Computed values

Li6LaSb3 (space group R-3m), temperature: 900, bands: hse06, carriers: electrons, doping: 19 | AMSET without the carriers' screening of phonons (r2SCAN's bands fitted to HSE06's, with spin-orbit coupling) | n-type Seebeck coefficient S (10¹⁹ cm⁻³, 900 K, AMSET) -142 μV K⁻¹ | peak n-type thermoelectric power factor S²σ at 900 K from AMSET 22.7 μW/(cm K²) | maximum n-type power factor along the best axis at 900 K (AMSET) 33.0 μW/(cm K²) | n-type power factor anisotropy at 900 K (AMSET, best-axis peak over worst-axis value at the same doping) 10.8 | maximum figure of merit zT under electron doping at 900 K using an assumed lattice thermal conductivity 0.96
(C2H6)(CH4)(HCl)2(PCl2F) (space group P1), (01-1) surface | r2SCAN+rVV10 | E_surf 0.07 J/m^2